ordered Mg0.75Zn0.25Se [Amm2, #38], +2% (010) biaxial strain, out-of-plane dimension fixed by CHGNet 0.3.0 (machine-learned potential) => energy relative to the unstrained cell 6.514 meV/atom, mean in-plane stress, positive in tension 1.818 GPa
zinc-blende cadmium sulfide, +1% equibiaxial strain in (110) by WC => energy relative to the unstrained cell 1.243 meV/atom, mean in-plane stress, positive in tension 0.909 GPa